Au single atom on free-standing 1L 1H-MoS$_2$ with an opposite-face S divacancy at minimum separation, at 4% biaxial tensile strain, at the top of the penetration barrier; r2SCAN+rVV10; vertical distance from the sheet midplane: 0.00 Å; Q$_B$(Au): -0.71 e; Hirshfeld magnetic moment of Au: 0.01 Bohr magnetons; net spin moment: 1 Bohr magnetons; shortest Au-Mo distance: 2.40 Å; sheet deformation energy: 2.10 eV
one Bi atom on free-standing pristine monolayer 1T-ZrS2, at its deepest site; r2SCAN+rVV10; vertical distance from the sheet midplane: 3.96 Å; Q$_B$(Bi): 0.57 e; shortest Bi-S distance: 2.53 Å
one Si atom on free-standing pristine graphene, where it lands; r2SCAN+rVV10; distance d from the membrane midplane: 2.23 Å; Bader effective charge of Si: 0.34 e; atomic magnetic moment of Si, integrated over the PAW sphere: 0.44 Bohr magnetons; shortest distance between the guest Si and the C atoms of the sheet: 2.25 Å; largest sheet-atom displacement: 0.21 Å; total magnetic moment: 2 Bohr magnetons
one Ar atom on free-standing graphene with a four-atom hole (one C and its three neighbours), at the physisorption minimum; r2SCAN+rVV10; distance d from the membrane midplane: 2.92 Å; off-center distance from the middle of the defect, parallel to the surface: 0.01 Å; Bader effective charge of Ar: -0.01 e; shortest distance between the guest Ar and the C atoms of the sheet: 3.69 Å; largest sheet-atom displacement: 0.00 Å; total magnetic moment: 1 Bohr magnetons
one Ca atom on free-standing monolayer 1H-MoSe2 with one Mo vacancy, at the transition state for passing through; r2SCAN+rVV10; vertical distance from the sheet midplane: 2.19 Å; Q$_B$(Ca): 1.46 e; Hirshfeld magnetic moment of Ca: 0.01 Bohr magnetons; net spin moment: 2 Bohr magnetons; shortest Ca-Se distance: 2.60 Å; sheet deformation energy: 1.72 eV
one tin atom on an unsupported 1T-HfSe$_2$ monolayer with two selenium vacancies, one on each side, at the closest possible distance, at the top of the penetration barrier; r2SCAN+rVV10; vertical distance from the sheet midplane: 1.44 Å; Q$_B$(Sn): -0.57 e; shortest Sn-Hf distance: 2.77 Å; sheet deformation energy: 0.64 eV